Simulation summary

low-density a-InGaZnO₄ (ρ = 5.24 g/cm³), In atom (with a share of the trapped electrons; neighbours O at 2.10, 2.25, 2.26 and 2.30 Å; nearest metal In at 2.74 Å; 1.98 Å from the defect) at an O vacancy holding one H (charge -1; as H on metal; the missing O was bonded to 2 In and 1 Ga; nearest metals In at 1.6 Å, In at 2.0 Å, In at 2.9 Å, In at 3.5 Å and Ga at 3.5 Å)
functional: r2SCAN ΔSCF
remark: not checked against measurements; a learned potential made the glass; metals trap two of the electrons, and in HSE06 such forms are almost never as stable as charge +1; without the cell's charged background, about 0.2 eV higher per unit of positive charge
core-level In 3d binding-energy shift (relative to its element's mean in the defect-free film): -0.09 eV